{"formula": "tetragonal BaPa₂O₆", "sg": "I4/mmm", "xc": "DFT (r2SCAN)", "ε∞": 5.12, "frequency of the lowest Γ-point optical mode [cm⁻¹]": 80, "max. Gamma-point phonon frequency (incl. LO/TO splitting) [cm⁻¹]": 623}
{"formula": "orthorhombic RaSrHf₂O₆", "sg": "Pmma", "xc": "DFT (r2SCAN)", "ε∞": 4.25, "frequency of the lowest Γ-point optical mode [cm⁻¹]": -44, "max. Gamma-point phonon frequency (incl. LO/TO splitting) [cm⁻¹]": 822}
{"formula": "Li2FeO3", "sg": "Cc", "xc": "PBEsol+U", "ε∞": 11.83, "frequency of the lowest Γ-point optical mode [cm⁻¹]": 174, "max. Gamma-point phonon frequency (incl. LO/TO splitting) [cm⁻¹]": 684}
{"formula": "Li3BN2", "sg": "C2/m", "xc": "DFT (r2SCAN)", "ε∞": 3.63}